First-principles data

When tetrakis(tert-butoxo)hafnium adsorbed on a full inhibitor layer of ethanol (bound by EtOH → C2H5O* + ½ H2; 4.7 per nm²), less one molecule per cell, on clean Cu(111) surface (1.48 nm² cell) is calculated with r2SCAN+rVV10, the shortest distance from the molecule's Hf to an inhibitor's H is 3.15 Å, the height of the precursor's Hf above the undisturbed layer's top heavy atom is 3.3 Å and the net Bader charge of the adsorbed molecule is -0.01 e.